Simulation summary

crystal; space group; system; theory; remark; ballistic conductance normalised by that of the bare film for the same transport direction
TaP; I41md; free-standing 0.57 nm thick (001) film, 4 atomic layers, unlike faces with the top one Ta-terminated, with 9 F atoms/nm² adsorbed in an ordered layer on the top face, 300 K, current along the more conductive in-plane <100> axis; r²SCAN; "not checked against measurements; for the clean film: magnetic here, unlike the bulk, perhaps spuriously; for the clean film: functionals differ widely on its moments"; 2.15